DFT results

At the r²SCAN on HSE06 geometries level, Y substituting for Zr (YZr) in monoclinic ZrO₂ (charge 0, spin 1/2, about C1 symmetry, nucleus: O with 2 Zr at 2.00 to 2.12 Å and 1 Y at 2.17 Å, 2.89 Å from the atom with the most spin) (remark: a lower, rearranged state exists) shows a ¹⁷O quadrupolar coupling constant C_Q of -1.12 MHz and a spin density integrated over the atom's Voronoi cell of 0.047 electrons.